Simulation summary

| formula | space group | case | method | remark | surface energy σ [J/m^2] |
|---|---|---|---|---|---|
| trigonal Bi₂Mg₄O₉ | #165 | (101̄3)-oriented surface | r2SCAN+rVV10 | - | 1.60 |
| KTl3Se2 | C2/m | (001) surface | r2SCAN | - | 0.13 |
| orthorhombic La₂IrGa | #38 | (0 0 1)-oriented surface | r2SCAN | - | 0.70 |
| tetragonal Rb₂SnTe₅ | #140 | (2 1 3)-oriented surface | r2SCAN+rVV10 | - | 0.38 |
| triclinic Mg₂AlAsN₄ | #1 | (2 3̄ 0)-oriented surface | r2SCAN | may be polar | 1.73 |
| monoclinic Cu₈In₇VSe₈S₈ | #5 | (1 1 0)-oriented surface | r2SCAN | - | 0.51 |
| tetragonal Dy₂PtAl₄Si₂ | #139 | (1 1 4)-oriented surface | r2SCAN | - | 1.21 |
| Ag2ZnSnTe4 | I-4 | (110) surface | r2SCAN | - | 0.39 |
| rhombohedral ordered Ga₀.₅Al₀.₅Sb | #160 | (011̄5)-oriented surface | r2SCAN | may be polar | 0.77 |
| triclinic La₂₇CrIr₁₇ | #1 | (0 0 1)-oriented surface | r2SCAN | - | 0.84 |
| tetragonal ordered Ga₀.₅Al₀.₅Bi | #122 | (1 1 0)-oriented surface | r2SCAN+rVV10 | - | 0.55 |
| monoclinic La₁₆CoO₁₆Se₃S₈ | #8 | (1 0 1̄)-oriented surface | r2SCAN | - | 0.64 |
| hexagonal ScAgGe | #189 | (101̄1)-oriented surface | r2SCAN | - | 1.34 |
| orthorhombic TiMoPd₆ | #25 | (1 0 2)-oriented surface | r2SCAN | - | 2.00 |
| monoclinic Mn₃Ga₂O₈ | #12 | (1 0 0)-oriented surface | r2SCAN+U+rVV10 | - | 1.10 |
| cubic Mn₂Fe₂₁B₆ | #225 | (1 1 1)-oriented surface | r2SCAN | - | 2.46 |